a mean-field microkinetic model on optB88-vdW//rev-vdW-DF2 (worse than guessing on published processes) gives AB-type thermal ALD of Mo on the Mo(110) substrate (A = Mo(N(CH₃)₂)4, B = N₂H₄) (doses: 10 Pa for 2 s then 100 Pa for 10 s, with 5 s purges) (remark: this model missed its lab check; the model has no sink for the precursor's carbon, so any that stays limits growth; saturation is unsure, as dense layers rebuild the surface; no growth of Mo, with solid C favoured; that may be false, as this functional puts deposition too far uphill) a net Mo loading per cycle at T = 200 °C of 0.00 atoms/nm².